DFT results

Task: estimate the LDA result for a (110) film of ScPt2In (about 7 Å thick, with Cd for the outermost In).
Answer: density of states within about 0.2 eV of the Fermi energy 0.420 states/eV per atom

Q: What does PBEsol give for the (100) surface of NaMn3O6 (C2/m) (9.4 Å film)?
A: The surface energy is 1.09 J/m².